Calculated properties

Ag₃Au (010) surface (C2/m), 8.6 Å thick by HSE → calculated bandgap energy 0.00 eV
PPdTi (001) surface (Pnma), 7.3 Å thick by HSE → calculated bandgap energy 0.00 eV
Ge₂LaLi (001) surface (Pnma), 21.5 Å thick by r²SCAN → work function φ 3.40 eV
AgSc₃Zn₈ (P3m1) by HSE03 (remark: doubtful) → energy of mixing ΔE_mix (reference states: ScZn₂ and AgZn₂, both in space group P63/mmc) -28.85 meV per atom
SeSnTe (Pnma) by r²SCAN (remark: doubtful: it includes the strain energy of another functional's geometry) → formation energy from the elements -0.22 eV/atom
CSi₅ (P-6m2), O_{C} defect, 25% O substitution by GGA-PBEsol → electronic density of states near the Fermi level (within about 0.4 eV) 0.145 states/eV per atom
AlBaPdZn (11-20) surface (R3m), 8.7 Å thick by HSE → calculated bandgap energy 0.00 eV
RbKC2 (Pnma), (010) surface, 8.6 Å film by GGA-PBEsol → calculated smallest valence-to-conduction band gap at the same k-point 2.731 eV
cubic Laves phase Fe₂Yb by PBEsol+SOC (remark: 4f moments left out) → electronic density of states near the Fermi level (within about 0.4 eV) 1.075 states/eV per atom, largest on-site spin moment 1.676 Bohr magnetons, largest magnitude of the atomic orbital moment μL 0.040 Bohr magnetons
CCaNNi (P4/nmm) by GGA-PBEsol → volume per atom 10.8 A^3/atom
Au₄Pd₃Y (100) surface (I4/mmm), 8.1 Å thick by r²SCAN (remark: doubtful) → electronic density of states near the Fermi level (within about 0.2 eV) 0.333 states/eV per atom
CuGe₄La₂Ni (C2) by r²SCAN → electronic density of states near the Fermi level (within about 0.4 eV) 0.334 states/eV per atom
MgPb7Se8 (C2/m) by r²SCAN → cell length a 28.23 Å, lattice parameter b 4.305 Å, c 7.508 Å, ρ 7.692 g cm⁻³, nearest-neighbor distance averaged over all atoms 2.960 Å, ∠(a, c) of the conventional cell 94.74 °
Zn7Al (I4/mmm), (100) surface, 5.8 Å film by r²SCAN+D3(BJ) → work function φ 4.37 eV
ordered Cs₁.₅K₀.₅AgSb (Pm) by HSE → formation energy from the elements -0.45 eV/atom
ordered In₀.₅Al₀.₅S (C2/m), Cl_{S} defect (2-fold site), 1/16 substitution by GGA-PBEsol → electronic density of states near the Fermi level (within about 0.4 eV) 0.055 states/eV per atom